At the vdW-DF-cx level, MgSnGeO5 in C2/c, no. 15 shows a directionally averaged hole effective mass (harmonic mean) of 2.362 m_0.

At the r2SCAN meta-GGA level, Fe3Au5CoNi in Pm (on the lattice of Fe3Pt5CoNi) shows a magnetic moment per atom of 1.17 μ_B/atom.